Calculated properties

crystal & symmetry & system & theory & formation energy [eV atom⁻¹] \\
\hline
RbCoGe2O6 & P6_3/mcm & spin-unpolarized & r2SCAN+rVV10 & -1.83 \\